Computed values

At the r2SCAN-D4//ωB97X-D3(BJ) level, the gas-phase dissociative electron attachment e⁻ + SnMe3(CH2tBu) → SnMe2(CH2tBu) + CH3⁻ (remark: not checked against measurements) shows a 0 K thermochemical threshold energy of 2.79 eV.
At the r2SCAN-D4//ωB97X-D3(BJ) level, the gas-phase dissociative ionization e⁻ + MoCl3(PMe3)2 → MoCl2(PMe3)2⁺ + Cl + 2 e⁻ (remark: not checked against measurements; a ground state's spin is unsure) shows a 0 K thermochemical threshold energy of 9.49 eV.
According to r2SCAN-D4//ωB97X-D3(BJ), the gas-phase electron-impact dissociative ionization NbOBr + e⁻ → O⁺ + NbBr + 2e⁻ (remark: not checked against measurements) has a 0 K thermochemical threshold energy of 21.22 eV.
At the PBE0-D3(BJ)//ωB97X-D3(BJ) level, the gas-phase DEA channel C2H5Br + e⁻ → CH2BrCH2⁻ (as loosely bound fragments) + H (parent molecule: bromoethane) (remark: not checked against measurements) shows a 0 K thermochemical threshold energy of 1.13 eV.
At the r2SCAN-D4//ωB97X-D3(BJ) level, the gas-phase dissociative ionization e⁻ + GeCl2(OMe2) → GeCl2 + Me2O⁺ + 2 e⁻ (remark: not checked against measurements) shows a 0 K thermochemical threshold energy of 10.15 eV.
At the PBE0-D3(BJ)//ωB97X-D3(BJ) level, the gas-phase dissociative electron attachment e⁻ + tBuNHNH2 → (CH3)3CNNH2⁻ + H (parent molecule: tert-butylhydrazine) (remark: not checked against measurements) shows a 0 K thermochemical threshold energy of 3.34 eV.
At the B2GP-PLYP-D3(BJ)//ωB97X-D3(BJ) level, the gas-phase dissociative ionization e⁻ + Ru(Me-amd)(CO) → Ru(Me-amd) + CO⁺ + 2 e⁻ (Me-amd: N,N'-dimethylacetamidinato) (remark: not checked against measurements; a ground state's spin is unsure) shows a 0 K thermochemical threshold energy of 16.86 eV.
According to r2SCAN-D4//ωB97X-D3(BJ), the gas-phase ion-pair formation e⁻ + CuCp(C2Me2) → Cu(C2Me2)⁺ + Cp⁻ + e⁻ (C2Me2: 2-butyne) (remark: not checked against measurements) has a 0 K thermochemical threshold energy of 7.82 eV.
At the B2GP-PLYP-D3(BJ)//ωB97X-D3(BJ) level, the gas-phase ion-pair formation e⁻ + MnI(CO)4 → Mn(CO)4⁺ + I⁻ + e⁻ (remark: not checked against measurements; a ground state's spin is unsure) shows a 0 K thermochemical threshold energy of 7.86 eV.
At the r2SCAN-D4//ωB97X-D3(BJ) level, the electron-impact fragmentation of Ir(SiH3)(CO) gas into the positive ion Ir(CO)⁺ and the negative ion SiH3⁻ (remark: not checked against measurements; includes a large, rough spin-orbit shift) shows a 0 K thermochemical threshold energy of 10.31 eV.
At the PBE0-D3(BJ)//ωB97X-D3(BJ) level, the gas-phase dissociative ionization e⁻ + S(OH)(OiPr) → S(OH) + OiPr⁺ (rearranged) + 2 e⁻ (remark: not checked against measurements) shows a 0 K thermochemical threshold energy of 8.33 eV.
According to B2GP-PLYP-D3(BJ)//ωB97X-D3(BJ), electron-impact ion-pair formation from gas-phase MgFCl giving MgCl⁺ and F⁻ (remark: not checked against measurements) has a 0 K thermochemical threshold energy of 10.31 eV.
At the PBE0-D3(BJ)//ωB97X-D3(BJ) level, the gas-phase electron-impact dissociative ionization ZrCl3(NC4H8) + e⁻ → Cl⁺ + ZrCl2(NC4H8) + 2e⁻ (ligand: pyrrolidino) (remark: not checked against measurements) shows a 0 K thermochemical threshold energy of 17.95 eV.
At the ωB97M-V//ωB97X-D3(BJ) level, the gas-phase dissociative ionization e⁻ + Ge(NMe2) → Ge⁺ + NMe2 + 2 e⁻ (remark: not checked against measurements) shows a 0 K thermochemical threshold energy of 10.79 eV.
According to B2GP-PLYP-D3(BJ)//ωB97X-D3(BJ), the gas-phase dissociative ionization e⁻ + Mo(EtCp)(CO)2(NO) → Mo(EtCp)(CO)(NO) + CO⁺ + 2 e⁻ (remark: not checked against measurements) has a 0 K thermochemical threshold energy of 16.31 eV.
According to r2SCAN-D4//ωB97X-D3(BJ), the gas-phase dissociative ionization e⁻ + SiH3(OPh) → SiH2(OPh)⁺ + H + 2 e⁻ (remark: not checked against measurements) has a 0 K thermochemical threshold energy of 10.88 eV.